DFT results

formula  case  method  calculated max. energy gap near E_F [eV]  calculated gap between the highest occupied and lowest unoccupied levels [eV]  expt.
zinc-blende gallium nitride  Sn on the Ga site, 1 out of 16  optB88-vdW  1.495  0.000  undoped GaN (zincblende, F-43m): band gap = 3.23 eV (298 K)
GaSe  sheet, under +2% of biaxial strain in its plane  PBEsol  1.639  1.639  -